bare α-MoO3(010), ligand transfer O* + NbF5 → O-NbF4* + F*, which hands F to a top Mo atom (originally bonded to 6 O), 1.29 nm² cell | r2SCAN+rVV10 (remark: not checked against measurements; a higher saddle may lie on the way; a lower path may exist; the slab may be too thin) | intrinsic barrier from the adsorbed state 0.94 eV | transition-state energy relative to the separated reactants 0.22 eV | reverse reaction barrier 0.32 eV | effective barrier, defined as the largest rise from any state to a later state 0.94 eV
TiO₂ (amorphous), reaction Ti-O + NH3 → Ti-NH2 + H-O of one molecule with one Ti-O bond, at the bond with the lowest transition state found | PBE0-D3(BJ) on r2SCAN+rVV10 geometries (remark: barely checked against measurements; a learned potential made the glass; probably about 0.2 eV too low, to judge by coupled cluster on molecules; the search is unsure in glasses with a metal; the attacked bond doesn't fully break) | activation energy Ea from the lowest-energy pre-reaction state at the bond 1.02 eV